A neutral Al vacancy (site 2 of 2) in La5InAl4 (space group P4/mmm) (40-atom cell) was studied in DFT-PBEsol, where its density of states within about 0.4 eV of the Fermi energy equals 0.681 states/eV per atom. Cu2HgGeSe3Te (space group Cm) was studied in vdW-DF3-opt2, where its density of states within about 0.4 eV of the Fermi energy equals 0.158 states/eV per atom. A neutral vacancy on the Au sublattice (next to 10 Au and 2 Pt) in Au<sub>7</sub>Pt (space group Fm-3m, no. 225) (32-atom supercell) was studied in HSE12s, where its density of states within about 0.4 eV of the Fermi energy equals 0.221 states/eV per atom. A neutral vacancy on the Bi sublattice in BiCuBa (space group P-6m2, no. 187) (24-atom supercell) was studied in AM05, where its density of states within about 0.4 eV of the Fermi energy equals 0.505 states/eV per atom.